{"formula": "alpha-NbO₂(110) surface", "sg": "I4₁/a, #88", "case": "terminated by O over O and Nb, from the bulk band edges", "xc": "HSE", "CBM depth below vacuum [eV]": 4.17}
{"formula": "delafossite YCuO2", "sg": "R-3m", "case": "(11-20) surface, ending in YCuO2 over YCuO2", "xc": "r²SCAN", "energy of occupied surface states above the valence band maximum [eV]": 0.34, "energy of the lowest unoccupied surface state below the CBM [eV]": 0.21, "azimuthally averaged tensile surface stress [N/m]": -0.2}
{"formula": "ferroelectric orthorhombic HfO₂", "case": "Ti on the Hf site", "xc": "HSE", "PL FWHM (300 K, hole capture, initial charge -1) [eV]": 0.68}
{"formula": "Cu₂Zn₀.₇₅Fe₀.₂₅GeSe₄", "sg": "I4̄2m, #121", "case": "random-alloy phase", "xc": "r²SCAN", "cell volume per atom [Å³/atom]": 21.7}
{"formula": "Zn2TeSe", "sg": "I-42d", "case": "neutral Te vacancy, Te-rich", "xc": "r2SCAN+rVV10", "formation energy [eV]": 3.46}
{"formula": "B₂NbNi(100) surface", "sg": "Pnma, #62", "case": "terminated by 2 Ni over Nb", "xc": "r²SCAN", "workfunction [eV]": 4.48}
{"formula": "Ni3PdSi4", "sg": "P21/m", "case": "dilute Ir solute", "xc": "r²SCAN", "remark": "it replaces Pd; with a chemical potential of -0.99 eV for the replaced atom", "impurity solution energy relative to its pure element [eV]": -1.78}
{"formula": "B₂Mo₂Ru", "sg": "Pnnm, #58", "case": "single copper impurity atom", "xc": "r²SCAN", "remark": "it replaces Ru; with a chemical potential of 0.0 eV for the replaced atom", "impurity solution energy relative to its pure element [eV]": 0.66}
{"formula": "(Ga₀.₆₂₅Y₀.₃₇₅)₂O₃", "sg": "C2/m, #12", "case": "random-alloy phase", "xc": "r²SCAN", "remark": "The cell didn't keep the structure that is given, since its atoms moved up to 1.2 Å from their sites, so its values are those of a distorted form", "formation enthalpy [eV per atom]": -2.65}
{"formula": "CuMg₂O₃(201) surface", "sg": "C2/m, #12", "case": "terminated by O over CuMg₂O, from the bulk band edges", "xc": "HSE", "CBM depth below vacuum [eV]": 2.29}
{"formula": "O₈Ta₃V(010) surface", "sg": "Cm, #8", "case": "terminated by O8Ta3V over O8Ta3V", "xc": "r²SCAN", "surface energy averaged over both terminations [J/m^2]": 0.98, "average isotropic surface stress (positive = tensile) [N/m]": 0.9}
{"formula": "AlCs₃Te₃(010) surface", "sg": "P2₁/c, #14", "case": "terminated by Cs over Te, from the bulk band edges", "xc": "r2SCAN+rVV10", "ionization potential [eV]": 4.09}
{"formula": "Ag₂BaS₃SeSn", "sg": "P1, #1", "case": "Dy on the Ag site, 1a (0.39, 0.36, 1.0)", "xc": "r2SCAN+rVV10 with HSE06 band edges", "unpaired electron count excluding 4f shells at charge +2": 0.00, "unpaired electron count excluding 4f shells at charge +1": 1, "unpaired electron count excluding 4f shells at charge 0": 0.00}
{"formula": "InNi₂Sc₂(110) surface", "sg": "P4/mbm, #127", "case": "terminated by a half-occupied layer of In over Sc", "xc": "r²SCAN", "workfunction [eV]": 4.06}
{"formula": "Sc2TeO6", "sg": "P42/mnm", "case": "Sb on Te's site", "xc": "r2SCAN with HSE06 band edges", "remark": "further charges may be stable", "photoluminescence linewidth at room temperature for recombination of a conduction-band electron with the defect in charge state 0 [eV]": 0.65}
{"formula": "Nb5Ni4P4", "sg": "I4/m", "case": "(001) surface, ending in Nb5Ni4P4 over Nb5Ni4P4", "xc": "r²SCAN", "azimuthally averaged tensile surface stress [N/m]": 2.6}
{"formula": "InS₆Sb₃(001) surface", "sg": "P2₁/m, #11", "case": "terminated by S over Sb and S, from the bulk band edges", "xc": "HSE", "ionization potential [eV]": 6.04}
{"formula": "GeLi₄O₄", "sg": "Cmcm, #63", "case": "H in an interstitial position", "xc": "r2SCAN with HSE06 band edges", "charge-state transition level (1-/1+) referenced to the VBM [eV]": 4.42, "charge-state transition level (1-/1+) under the CBM [eV]": 1.77}
{"formula": "Ba₃O₉TiWZn(0001) surface", "sg": "P6₃mc, #186", "case": "terminated by a half-occupied layer of Zn over BaO₃ and, on the other side, terminated by a half-occupied layer of Zn over 3 O", "xc": "r²SCAN", "surface energy averaged over both terminations [J/m^2]": 1.07, "average isotropic surface stress (positive = tensile) [N/m]": -1.0}
{"formula": "NOSe₂Tb₃", "sg": "C2/m, #12", "case": "Mg on the Tb site, lattice site 4i, frac. coords [0.19, 0, 0.68]", "xc": "r2SCAN with HSE06 band edges", "remark": "further charges may be stable", "zero-phonon line energy E_ZPL for capture of an electron by the defect with charge 0 [eV]": 2.36, "structural relaxation energy after a defect of charge 0 captures an electron [eV]": 0.53, "mean phonon energy ħω for electron capture at q = 0 [meV]": 36, "lower bound on the HR factor for electron capture at charge 0": 14.5, "classical barrier height Eb for radiationless electron capture at defect charge 0 [eV]": 1.59, "luminescence peak if a centre of charge 0 captures an electron radiatively [eV]": 1.83}
{"formula": "WFeB", "sg": "I4/mcm, #140", "case": "random-alloy phase", "xc": "r²SCAN", "remark": "The cell didn't keep the structure that is given, since the atoms of one kind of site moved 0.18 Å together, so its values are those of a distorted form", "energy of mixing [meV/atom]": 116.3, "regular-solution coefficient of the mixing energy [eV per shared site]": 0.698, "total spin moment per atom [Bohr magnetons per atom]": 0.78, "density [g/cc]": 12.68, "relative volume of mixing ΔV_mix/V_Vegard [%]": 2.9}
{"formula": "NOZr₄(110) surface", "sg": "I4₁md, #109", "case": "terminated by 2 Zr over ON", "xc": "r²SCAN", "workfunction [eV]": 3.43}
{"formula": "BaGeS₄Si", "sg": "P2₁/m, #11", "case": "Ga on the Ge site", "xc": "HSE", "charge-state transition level (1-/1+) referenced to the VBM [eV]": 1.80, "charge-state transition level (1-/1+) under the CBM [eV]": 1.60}
{"formula": "GeN₄SiZn₂", "sg": "P2₁, #4", "case": "C on the N site, 2a site (0.44, 0.87, 0.39), in equilibrium with the host's decomposition products", "xc": "r2SCAN with HSE06 band edges", "charge-state +3 formation energy (EF at the VB maximum) [eV]": 2.12, "charge-state +2 formation energy (EF at the VB maximum) [eV]": 3.12, "charge-state +1 formation energy (EF at the VB maximum) [eV]": 2.27, "charge-state 0 formation energy (EF at the VB maximum) [eV]": 2.71, "charge-state -1 formation energy (EF at the VB maximum) [eV]": 4.51}
{"formula": "C₈TaTi₇", "sg": "Fm3̄m, #225", "case": "neutral Ta vacancy, Ta-rich limit", "xc": "r²SCAN", "energy of formation with atoms fixed at their unrelaxed positions [eV]": 9.60, "net moment change [μB]": 0.0}
{"formula": "Ba₄O₁₂TiZr₃(100) surface", "sg": "I4mm, #107", "case": "terminated by Zr₃TiO₈ over Ba₄O₄, from the bulk band edges", "xc": "HSE", "ionization potential [eV]": 6.58}
{"formula": "Ga₂Se₅(201̄) surface", "sg": "C2/m, #12", "case": "terminated by Se over Se and Ga", "xc": "r2SCAN+rVV10", "work of cleavage [meV Å⁻²]": 19.1, "azimuthally averaged tensile surface stress [N/m]": 0.0}
{"formula": "K₃Zr(SO₄)F₅·H₂O(021) surface", "sg": "P2₁/c, #14", "case": "terminated by K over H, from the bulk band edges", "xc": "HSE", "CBM depth below vacuum [eV]": 0.51}
{"formula": "SiSe2", "sg": "P21/c", "case": "P on Si's site, site 4e at 0.36 0.2 0.36", "xc": "r2SCAN+rVV10 with HSE06 band edges", "charge-state transition level (0/1+) referenced to the VBM [eV]": 1.61, "charge-state transition level (0/1+) under the CBM [eV]": 1.63, "charge-state transition level (1-/0) referenced to the VBM [eV]": 1.92, "charge-state transition level (1-/0) under the CBM [eV]": 1.33}
{"formula": "CsCuS₄", "sg": "P2₁2₁2₁, #19", "case": "H in an interstitial position", "xc": "r2SCAN+rVV10 with HSE06 band edges", "zero-phonon line energy E_ZPL for capture of an electron by the defect with charge 0 [eV]": 1.62, "structural relaxation energy after a defect of charge 0 captures an electron [eV]": 0.25, "mean phonon energy ħω for electron capture at q = 0 [meV]": 30, "lower bound on the HR factor for electron capture at charge 0": 8.3, "classical barrier height Eb for radiationless electron capture at defect charge 0 [eV]": 1.89, "luminescence peak if a centre of charge 0 captures an electron radiatively [eV]": 1.37}
{"formula": "BaP₂Si₂", "sg": "P4₂mc, #105", "case": "C on the P site", "xc": "r2SCAN with HSE06 band edges", "photoluminescence linewidth at room temperature for recombination of a conduction-band electron with the defect in charge state 0 [eV]": 0.35}
{"formula": "chalcopyrite CdP₂Sn", "case": "Sn vacancy", "xc": "HSE", "charge-state transition level (1+/2+) referenced to the VBM [eV]": 0.25, "charge-state transition level (1+/2+) under the CBM [eV]": 0.95, "charge-state transition level (0/1+) referenced to the VBM [eV]": 0.29, "charge-state transition level (0/1+) under the CBM [eV]": 0.91}